First-principles data

1. In-Zn-O in the amorphous phase (In:Zn at. ratio 2:1), O atom (bonded to 4 In; 3.41 Å from the defect) at interstitial H (charge +1; as a hydroxyl; nearest metals Zn at 2.4 Å, In at 2.8 Å, In at 2.8 Å, In at 2.9 Å and In at 3.2 Å): r²SCAN (remark: such values missed their lab check; a learned potential made the glass) C_Q(¹⁷O) 1.68 MHz, asymmetry parameter η of the electric field gradient tensor 0.61
2. beta-silicon nitride, point defect Nb<sub>Si</sub>: HSE (remark: less sure for a partly filled d or f shell; a charge may not be stable; the host's gap may be too narrow; this method missed its lab check) (-/2-) thermodynamic transition level above the valence band edge 5.14 eV, (-/2-) thermodynamic transition level below the conduction band edge 0.62 eV, (2-/3-) thermodynamic transition level above the valence band edge 5.18 eV, (2-/3-) thermodynamic transition level below the conduction band edge 0.58 eV
3. scandium trialuminide (Pm-3m), randomly distributed Ge_Al substitutional defects, Al-site fraction 16%, overall site fraction 12.0/100, no phonons, direction-averaged: LDA + Kubo-Greenwood on PBEsol geometries ρ<sub>res</sub> 24.5 micro-ohm cm, specific residual resistivity of the defects ρ<sub>0</sub>/c 2.0 μΩ cm per % of sites
4. Si on Ga's site with added H near the interface of Si3N4 on the polar faces of GaN, interface 1 (Si<sub>3</sub>N<sub>4</sub> on Ga-polar GaN(0001)), 0.8 Å into the GaN: TASK (remark: one site in one model; one charge is only metastable; its depth differs with its charge; the same calculation in HSE06 missed its lab check) thermodynamic charge transition level ε(+2/+1) referenced to the GaN valence band maximum 3.66 eV
5. Al4Sb3As (P-43m), B on Al's site, an ordered alloy, with the pure elements as reservoirs: rev-vdW-DF2 with HSE06 band edges (remark: not checked against measurements) formation energy (E<sub>F</sub> = E<sub>g</sub>/2) 1.84 eV, defect charge state q (E<sub>F</sub> at midgap) 0.00 e
6. trinickel silicide (Pm-3m), Ta solute, chemical potentials bounded by the elemental phases or spontaneous vacancy formation, competing compounds not considered: RPBE on r2SCAN geometries (remark: not checked against measurements; a lower, disordered structure isn't counted; this route is in doubt) equilibrium interstitial diffusion activation energy Q in the Ni-rich limit, measured from its lowest-energy site 6.42 eV, equilibrium interstitial diffusion activation energy Q in the Si-rich limit, measured from its lowest-energy site 5.00 eV
7. reactant complex of the gas-phase abstraction Ru(C2H5)Cp(CO)2 + F → Ru(C2H4)Cp(CO)2 + HF, spin doublet: ωB97X-D3(BJ) length of the C–H bond that is cleaved in the reaction 1.10 angstrom, C-H MBO (bond broken on reaction) 0.96, fluorine–hydrogen distance for the bond that the reaction forms 2.92 angstrom, Mayer bond order for the fluorine–hydrogen bond established in the course of the reaction 0.00
8. BN (F-43m), Gd on B's site: DD-RSH-CAM minimum Gd–N interatomic distance in charge state +2 1.99 angstrom, off-center displacement of Gd (charge state +2) 0.23 angstrom, minimum Gd–N interatomic distance in charge state +1 1.97 angstrom, off-center displacement of Gd (charge state +1) 0.18 angstrom, minimum Gd–N interatomic distance in charge state 0 1.98 angstrom, off-center displacement of Gd (charge state 0) 0.03 angstrom